optB88-vdW//rev-vdW-DF2 run on SiF3 adsorbed on Mo(110) (remark: the same calculation in rev-vdW-DF2 missed its lab check) finished: formation energy (against HF(g), SiH4(g) and H2(g)) = -5.21 eV
hybrid DFT (HSE06) run on one excess H2O in molecular or dissociated (2 OH) form in a-InGaZnO (In/Ga/Zn = 1/2/1), at a site beside a void where it rests at charge 0 as two hydroxyls, with O bonded to Ga at 1.88 Å, In at 2.18 Å, and O bonded to Ga at 1.90 Å, In at 2.33 Å, Fermi level at the conduction band minimum, against water vapour (remark: a learned potential made the glass; not checked against measurements, and a related check on crystals missed; without dispersion; one site in one model) finished: formation energy (charge 0) = -0.99 eV
hybrid DFT (HSE06) run on V_O in a-In-Ga-Zn-O (In:Ga:Zn = 4:2:3), mean over sites, Fermi level at the conduction band minimum, against ½O2 (remark: a learned potential made the glass; not checked against measurements) finished: formation energy (charge +2) = 3.02 eV
rev-vdW-DF2 run on CH2N* on the Si-terminated RhSi(011) surface (MnP structure type, axes b < a < c) (remark: this method missed its lab check) finished: formation energy (against CH4(g), NH3(g) and H2(g)) = 1.57 eV
RPBE//rev-vdW-DF2 run on cyclic surface species [C(C(C)(CH))CHCHCCHCH] on Ru(10-11) (remark: the same calculation in rev-vdW-DF2 missed its lab check) finished: formation energy (against CH4(g) and H2(g)) = 11.46 eV
DD-PBE0 run on F-doped amorphous Ga-Zn-O (one F_O, Ga:Zn = 5:1), at an O site originally bonded to Ga at 1.83 Å, Ga at 1.84 Å, Ga at 1.92 Å, Fermi level at the conduction band minimum, against ½F2 and ½O2 (remark: a learned potential made the glass; not checked against measurements; one site in one model) finished: formation energy (charge +1) = 1.55 eV
r²SCAN+rVV10//rev-vdW-DF2 run on adsorbed CH3N(CH3)CH2CHN(CH2)CH3 on Si-terminated NiSi2(111) (remark: the same calculation in rev-vdW-DF2 missed its lab check) finished: formation energy (against CH4(g), NH3(g) and H2(g)) = 5.88 eV
rev-vdW-DF2 run on cyclo-CH(O)CHCHCHCH adsorbed on Rh(111) (remark: this method missed its lab check) finished: formation energy (against H2O(g), CH4(g) and H2(g)) = 4.80 eV
r²SCAN+rVV10//rev-vdW-DF2 run on Ni(cyclo[CCHCHCHCH])Cp adsorbed on Al/Ni-terminated NiAl(110) (remark: the same calculation in rev-vdW-DF2 missed its lab check) finished: formation energy (against Ni(s), CH4(g) and H2(g)) = 12.33 eV
r²SCAN+rVV10//rev-vdW-DF2 run on cyclo-C(CF3)CHC(CF3)OSiHO adsorbed on Ir(111) (remark: the same calculation in rev-vdW-DF2 missed its lab check) finished: formation energy (against HF(g), CH4(g), H2O(g), SiH4(g) and H2(g)) = 5.72 eV
DFT (r2SCAN) run on O vacancy near the monoclinic-HfO2(001)/amorphous-SiO2 interface, 3.4 Å into the amorphous SiO2 from interface 1, at a site bonded to 2 Si, Fermi level at the VBM of monoclinic HfO2, against O2 molecules (remark: one site in one model; not checked against measurements) finished: formation energy (charge +2) = 3.14 eV, formation energy (charge +1) = 4.94 eV, formation energy (charge 0) = 6.29 eV, formation energy (charge -1) = 11.37 eV, formation energy (charge -2) = 16.38 eV
HISS run on an N vacancy near the interface of pseudomorphic Al0.5Ga0.5N on GaN(0001), 1.0 Å into the Al0.5Ga0.5N from interface 1, the Ga face, (0001), of GaN against Al0.5Ga0.5N, at a site bonded to 1 Al + 3 Ga, Fermi level at the VBM of GaN, against N2 molecules (remark: one site in one model; not checked against measurements) finished: formation energy (charge +3) = -0.43 eV, formation energy (charge +2) = 0.50 eV, formation energy (charge +1) = 1.39 eV, formation energy (charge 0) = 5.07 eV, formation energy (charge -1) = 8.91 eV
optB88-vdW//rev-vdW-DF2 run on atomic H adsorbed on Ru/Si-terminated CsCl-type RuSi(110) precovered with 1.2 dmbd per nm², 1.7 nm² cell, dmbd: 2,3-dimethylbutadiene (remark: the same calculation in rev-vdW-DF2 missed its lab check on clean surfaces) finished: formation energy (against H2(g)) = -0.26 eV
HSE06 (relaxed in HSE06) run on nitrogen-on-oxygen substitutional defect in amorphous indium-gallium-zinc oxide (In:Ga:Zn molar ratio of 2:1:1), at an O site originally bonded to Zn at 1.99 Å, Zn at 2.02 Å, In at 2.15 Å, In at 2.17 Å, Fermi level at the conduction band minimum, against ½N2 and ½O2 (remark: a learned potential made the glass; not checked against measurements, and a related check on crystals missed; one site in one model) finished: formation energy (charge +1) = 6.38 eV, formation energy (charge 0) = 4.92 eV, formation energy (charge -1) = 3.93 eV
optB88-vdW//rev-vdW-DF2 run on Mo(CO)4 adspecies on the Si termination of tetragonal MoSi2(112) (remark: the same calculation in rev-vdW-DF2 missed its lab check; some starts fell apart, so it may be short-lived) finished: formation energy (against Mo(s), CH4(g), H2O(g) and H2(g)) = 5.68 eV
RPBE//rev-vdW-DF2 run on Ta(CH2)(CH3)2Cl2(ads) on nitrogen-terminated ε-TaN(10-11) (remark: the same calculation in rev-vdW-DF2 missed its lab check) finished: formation energy (against Ta(s), CH4(g), HCl(g) and H2(g)) = -0.66 eV